Computed values

SiGeC2 in P-4m2, No. 115 was studied in MACE-MPA-0+D3(BJ) (machine-learned potential), where its arithmetic mean of the Voigt and Reuss shear moduli equals 131.7 GPa, its E_VRH equals 322.6 GPa, its enthalpy of mixing ΔH_mix from the F-43m end members SiC and GeC equals 17.40 meV/atom, its Hill-averaged Poisson ratio equals 0.225, its longitudinal sound velocity vl (polycrystalline) equals 8.957 km/s and its aggregate shear-wave velocity VS equals 5.335 km/s.
the corundum-type In2O3 (0001) surface in R-3c, No. 167 (film 7.3 angstroms in thickness) was studied in DFT (PBE), where its conduction band minimum below the vacuum level equals 5.0 eV. When In2O3 (Ia-3) is measured, the electron affinity is 4.5 eV.
Within DFT (PBE), a neutral Ga vacancy in AlGaN2 in P3m1 (36-atom cell) (remark: doubtful: the moment doesn't fit the electron count, so bands are partly filled on this k-mesh) is found to have a total spin magnetic moment of the cell of 2.162 μ_B and a highest spin moment of any atom of 0.416 μ_B.
Within DFT-LDA, an atomically thin sheet of MnNiCl2I2 in Cm, No. 8 (2-layer) is found to have a highest spin moment of any atom of 4.426 μ_B.